Calculated properties

Task: estimate the r2SCAN+rVV10 result for a single Pd atom on unsupported pristine single-layer graphene at 4% equibiaxial tensile strain (relaxed adsorption geometry).
Answer: net Bader charge of Pd 0.23 e, atomic moment of palladium by Hirshfeld analysis 0.00 μ_B, net spin magnetization 0 μ_B and r$_{min}$(Pd–C) 2.13 Å

Q: What does r2SCAN give for an In atom (bonded to 4 O at 2.03 to 2.08 Å) in amorphous In-Ga-Zn oxide (In:Ga:Zn = 4:1:1) (defect-free, quenched sample 1) (remark: such values missed their lab check, which had only other elements; a learned potential made the glass)?
A: The ¹¹⁵In C_Q is 127 MHz and the asymmetry parameter of the nuclear quadrupole interaction is 0.40.

Task: estimate the r2SCAN+rVV10 result for perovskite-structured KTaO$_3$ (stress-free, space group Pm-3m, pseudocubic axes a ≤ b ≤ c) (remark: not checked against measurements).
Answer: mean metal–anion–metal bridging angle between octahedra 180.0 degrees

Q: What does r2SCAN ΔSCF on HSE06 geometries give for a Ga atom (bonded to 3 N at 1.85 to 1.87 Å; 2.3 Å from the defect's centre; 1.2 Å into the GaN from the interface at the Ga face (0001) of GaN) at a Ga dangling bond (backed by three N) with added H (charge +2; 1.1 Å into the amorphous SiO2 from the interface at the Ga face (0001) of GaN) in a stack of SiO$_2$/GaN structure with polar interfaces (remark: atoms' shifts narrowly missed their lab check; one small model of the interface; the passivant doesn't stay bonded at the defect; a bond of the stack has broken; the defect has rebonded away from its first site)?
A: The Ga 2p core-level shift (CLS) referenced to the same atom in the defect-free cell is 2.13 eV.

Task: estimate the PBEsol on HSE06 geometries result for Mg on Hf's site in HfZrO4 (space group Pc) (polar orthorhombic phase, Hf and Zr in alternate (001) planes, charge -1, spin 1/2, about C1 symmetry, nucleus: Hf with 7 O at 2.03 to 2.26 Å, 2.26 Å from the atom with the most spin) (remark: the isotropic part lacks core polarization).
Answer: ¹⁷⁷Hf isotropic hyperfine parameter a$_{iso}$ -13.0 MHz and ¹⁷⁷Hf anisotropic hyperfine parameter b (A∥ = a + 2b) -0.35 MHz

Task: estimate the r2SCAN result for O-site Cl in alpha-alumina (space group R$\bar{3}$c).
Answer: QTAIM charge of the Cl atom with the defect in the +1 charge state -0.95 e

Q: What does r2SCAN+rVV10 give for AlHMe2 adsorbed on β-Si3N4(0001) with 6.0 NH2 and 6.0 NH per nm² (coverage 0.67 × 10¹⁴ cm⁻², molecular state)?
A: The net atoms-in-molecules (Bader) charge on the adsorbate is 0.01 e and the shift in the local vacuum level above the surface upon adsorption is 0.93 eV.

Task: estimate the HSE06 on r2SCAN geometries result for a Zn atom (bonded to 5 O; 3.58 Å from the defect) at an O vacancy holding one H (charge +1; as H on metal; the missing O was bonded to 3 Ga; nearest metals Ga at 1.9 Å, Ga at 2.4 Å, Ga at 2.6 Å, Ga at 3.0 Å and Zn at 3.3 Å) in amorphous Ga-Zn oxide (Ga:Zn = 2:1) (remark: such values missed their lab check; a learned potential made the glass; includes a lasting rearrangement of the glass).
Answer: ⁶⁷Zn quadrupolar coupling constant C_Q 29.3 MHz

Task: estimate the PBE0-D3(BJ) on r2SCAN+rVV10 geometries result for one Ar atom in Si$_{40}$O$_{70}$ model of amorphous SiOₓ with x = 1.75 (at the minimum-energy site of one simulation cell, centre 3.44 Å from the closest atom of the guest-free glass, closest contact Ar···O = 3.44 Å) (remark: not checked against measurements; the glass is a bond-switching model).
Answer: insertion energy (from the gas phase, negative when bound) -0.26 eV

Task: estimate the HSE06 result for the N_O defect in amorphous InGaZnO$_4$ with a low mass density of 5.24 g cm⁻³ (where the host O had bonds of 1.83 Å to Ga, 1.98 Å to Zn and 2.05 Å to In) (remark: a learned potential made the glass; not checked against measurements, and a related check on crystals missed; the RPA puts such levels lower in energy; one site in one model).
Answer: (1+/1−) level's depth below the conduction band minimum 1.42 eV

Task: estimate the PBEsol ΔSCF on r2SCAN+rVV10 geometries result for an O atom (bonded to C, and to Si of the surface) of intact adsorbed butanal on dried non-crystalline SiO$_2$ with strained, surface-exposed Si and free OH at an areal density of 1.4 nm⁻² (surface coverage 0.69 nm⁻²) (remark: its lab check passed, but had no case like this; one small patch, and a learned potential made the glass; the surface is metastable, as it has a lower form; at best metastable, as a reacted form is lower; less sure, as electrons probably drifted into a level that the hole pulls down).
Answer: O 1s core-electron binding energy (CEBE) from the adsorbate-free substrate's vacuum level on a scale anchored to one measured line 540.55 eV and ΔE$_B$(O 1s) relative to the substrate line 2.37 eV

Q: What does RPBE give for Cl at the coincidence interface of Ru(0001) with β-Si3N4(0001) (one solute atom per 1.58 nm², matched at 25:3 surface cells, rotated by 30°, Si3N4 strained by 2.6% and 2.6%) (remark: the same calculation in r2SCAN missed its lab check; an idealized interface, with no sites tried inside the Si3N4)?
A: The Rice-Wang ΔW$_{sep}$ per solute, solute retained on the cleaved Ru surface (< 0 embrittling) is -3.36 eV.